Simulation summary

crystal & case & theory & vertical displacement of MgF$_{2}$ at 8.86 fs [Å] & vertical displacement of MgF$_{2}$ at 18.44 fs [Å] & vertical displacement of MgF$_{2}$ at 28.82 fs [Å] & vertical displacement of MgF$_{2}$ at 41.1 fs [Å] & vertical displacement of MgF$_{2}$ at 57.71 fs [Å] & vertical displacement of MgF$_{2}$ at 78.86 fs [Å] \\
\hline
MgO(100) after 0.7 per nm² O-to-2 F replacements on the bare surface & recoil ejection of MgF2 from the surface, Mg at z$_{top}$ − 1.41 Å (z$_{top}$ = highest atom), MgF$_{2}$ kicked as one unit along the outward normal with its shared ligands, bonded to the surface via 4 Mg-O and 5 F-Mg, A = 1.41 nm², T = 0 K, 11.7 eV recoil, single trajectory & r2SCAN molecular dynamics & 0.520 & 1.04 & 1.54 & 2.02 & 2.53 & 3.00 \\